Computed values

MACE-MPA-0+D3(BJ) (machine-learned potential) run on MoCr2Si6 (space group C222), -0.5% isotropic strain within the (010) plane finished: energy relative to the unstrained cell = 1.083 meV/atom, mean in-plane stress, positive in tension = -2.891 GPa
PET-OMat-S (machine-learned potential) run on C15 NaPt2 (space group Fd-3m) finished: longitudinal speed of sound in a polycrystal = 3.923 km/s, transverse speed of sound in a polycrystal = 2.101 km/s, elastic Debye temperature = 265.8 K
MACE-MPA-0 (machine-learned potential) run on HfSnS4 (space group P-4m2) (remark: without LO-TO splitting) finished: highest zone-center phonon frequency = 302 cm-1
MACE-MPA-0 (machine-learned potential) run on ZrHfSe4 (space group P-4m2) finished: formation energy = -1.03 eV/atom